a mean-field microkinetic model on rev-vdW-DF2 (worse than guessing on published processes) run on thermal ALD of NiSi on Ni/Si-terminated NiSi(010) (axes b < a < c) from Ni(tmeda)Cl2, then SiH4, then H2, doses: 10 Pa for 2 s then 100 Pa for 10 s then 100 Pa for 10 s, with 5 s purges, tmeda: tetramethylethylenediamine (remark: this model missed its lab check; growth from the precursor alone may be false; the model has no sink for the precursor's carbon, so any that stays limits growth; some by-products' volatility is assumed; saturation is unsure, as dense layers rebuild the surface; self-limited growth, off the film's composition; the amount may depend on the film's assumed reach) finished: net growth per cycle of nickel at a deposition temperature of 100 °C = 16 atoms/nm², net growth per cycle of silicon at a deposition temperature of 100 °C = 31 atoms/nm², net growth per cycle of nickel at a deposition temperature of 200 °C = 18 atoms/nm², net growth per cycle of silicon at a deposition temperature of 200 °C = 36 atoms/nm², net growth per cycle of nickel at a deposition temperature of 300 °C = 24 atoms/nm², net growth per cycle of silicon at a deposition temperature of 300 °C = 49 atoms/nm²